| compound | symmetry | case | functional | remark | specific surface energy [J/m2] |
|---|---|---|---|---|---|
| TlHgYMg(110) slab | F-43m | 10.2 Å thick layer | PBEsol | - | 0.81 |
| CoCu7 | P21/m | (010) surface, 3.7 Å film | PBEsol | - | 2.02 |
| AlTaZrC(10-10) slab | P6_3mc | 10.9 Å thick layer | PBEsol | - | 2.84 |
| AgPS(100) slab | Pnma | 5.9 Å thick layer | PBEsol | - | 0.27 |
| NbSr2O4(100) slab | I4/mmm | 6.0 Å thick layer | r²SCAN | - | 1.11 |
| Cd2Mg2STe3(010) slab | Cm | 4.4 Å thick layer | r²SCAN+D4 | - | 0.37 |
| CdK2SbH(010) slab | P2_1/m | 4.8 Å thick layer | r²SCAN | - | 0.31 |
| Mo2Ru4CuAl | R-3m | (11-20) surface, 10.6 Å film | LDA | doubtful: it includes the strain energy of another functional's geometry | 3.07 |
| Ag2Al | C2/c | (110) surface, 8.2 Å film | TM | doubtful: it includes the strain energy of another functional's geometry | 1.44 |
| Fe2BaSi2(100) slab | I4/mmm | 8.1 Å thick layer | HSE06 | doubtful: it includes the strain energy of another functional's geometry | -0.41 |
| Zn2Au2MgSr(11-20) slab | P-3m1 | 6.7 Å thick layer | r²SCAN | - | 0.96 |
| Ta3O7F(010) slab | Cmmm | 16.0 Å thick layer | HISS | doubtful: it includes the strain energy of another functional's geometry | 1.38 |